Calculated properties

Calculations on ZnTa2O6 (P42/mnm) with HSE06 yield an ε_inf of 4.66.
Measurements on CdS (P63mc) find an electronic permittivity of 5.2. With HSE06+D3, we obtain for wurtzite CdS (P63mc) an ε_inf of 5.09.